PBEsol predicts that LuYO3 (space group P21/m, No. 11) has a shear modulus (VRH average) of 39.76 GPa, a Hill-averaged Young's modulus of 102.7 GPa, a polycrystalline Poisson's ratio ν (Hill average) of 0.291, a polycrystalline longitudinal sound velocity of 4.546 km/s and a polycrystalline shear wave velocity of 2.466 km/s.
PBEsol predicts that Hg2Cd2SeTe3 (space group Fmm2, No. 42) has a shear modulus (VRH average) of 13.79 GPa, a Hill-averaged Young's modulus of 37.43 GPa, a polycrystalline Poisson's ratio ν (Hill average) of 0.358, a polycrystalline longitudinal sound velocity of 3.010 km/s, a polycrystalline shear wave velocity of 1.417 km/s and a θD from the mean sound velocity of 148.2 K.
PET-OMAD-S (machine-learned potential) predicts that BiScS3 (space group P21/m) has a shear modulus (VRH average) of 16.04 GPa, a Hill-averaged Young's modulus of 41.18 GPa, a polycrystalline Poisson's ratio ν (Hill average) of 0.283, a polycrystalline longitudinal sound velocity of 3.359 km/s, a polycrystalline shear wave velocity of 1.847 km/s and a θD from the mean sound velocity of 210.4 K.
PET-OMat-S (machine-learned potential) gives Al5N2PAs2 (space group R3m, No. 160) a shear modulus (VRH average) of 37.11 GPa, a Hill-averaged Young's modulus of 97.72 GPa, an elastic stiffness constant C11 of 125.1 GPa, an elastic stiffness constant C12 of 60.72 GPa, an elastic stiffness constant C13 of 58.16 GPa and an elastic stiffness constant C33 of 215.0 GPa.
SevenNet-l3i5 (machine-learned potential) predicts that YNi3Cu2 (space group P6/mmm, No. 191) has a shear modulus (VRH average) of 49.54 GPa, a Hill-averaged Young's modulus of 132.3 GPa, an elastic stiffness constant C11 of 210.3 GPa, an elastic stiffness constant C12 of 107.1 GPa, an elastic stiffness constant C13 of 88.00 GPa and an elastic stiffness constant C33 of 219.9 GPa.
PET-MAD-S 1.6 (machine-learned potential) gives Sc4InAl3N8 (space group R3m, No. 160) a shear modulus (VRH average) of 157.4 GPa, a Hill-averaged Young's modulus of 382.0 GPa, an elastic stiffness constant C11 of 443.5 GPa, an elastic stiffness constant C12 of 132.3 GPa, an elastic stiffness constant C13 of 87.42 GPa and an elastic stiffness constant C33 of 499.8 GPa.
SevenNet-l3i5 (machine-learned potential) predicts that LuLi5F8 (space group I-4m2, No. 119) has a shear modulus (VRH average) of 35.32 GPa, a Hill-averaged Young's modulus of 90.94 GPa, an elastic stiffness constant C11 of 126.7 GPa, an elastic stiffness constant C12 of 40.80 GPa, an elastic stiffness constant C13 of 41.17 GPa and an elastic stiffness constant C33 of 142.6 GPa.
PET-OMat-S (machine-learned potential) predicts that Fe5Si (space group Cmmm, No. 65) has a shear modulus (VRH average) of 76.36 GPa, a Hill-averaged Young's modulus of 195.2 GPa, a polycrystalline Poisson's ratio ν (Hill average) of 0.278, a polycrystalline longitudinal sound velocity of 5.702 km/s, a polycrystalline shear wave velocity of 3.161 km/s and a θD from the mean sound velocity of 469.6 K.
PBEsol predicts that CaPbTi2O6 (space group Pmm2, No. 25) has a shear modulus (VRH average) of 39.32 GPa, a Hill-averaged Young's modulus of 99.74 GPa, a polycrystalline shear wave velocity of 2.614 km/s and a θD from the mean sound velocity of 371.4 K.
PBEsol predicts that Pb3Sn2CdTe6 (space group C2/m, No. 12) has a shear modulus (VRH average) of 24.05 GPa, a Hill-averaged Young's modulus of 61.59 GPa, a polycrystalline Poisson's ratio ν (Hill average) of 0.280, a polycrystalline longitudinal sound velocity of 3.215 km/s, a polycrystalline shear wave velocity of 1.776 km/s and a θD from the mean sound velocity of 186.5 K.
Stillinger-Weber (force field) predicts that CdHg2Zn2Te5 (space group Imm2, No. 44) has a shear modulus (VRH average) of 17.61 GPa, a Hill-averaged Young's modulus of 46.91 GPa, a polycrystalline Poisson's ratio ν (Hill average) of 0.332, a polycrystalline longitudinal sound velocity of 3.219 km/s, a polycrystalline shear wave velocity of 1.614 km/s and a θD from the mean sound velocity of 170.7 K.
PBEsol gives In4AlSb5 (space group Imm2, No. 44) a shear modulus (VRH average) of 22.00 GPa, a Hill-averaged Young's modulus of 56.64 GPa, a polycrystalline Poisson's ratio ν (Hill average) of 0.287, a theoretical Vickers hardness (Hv, empirical model) of 3.322 GPa, a polycrystalline longitudinal sound velocity of 3.682 km/s and a polycrystalline shear wave velocity of 2.012 km/s.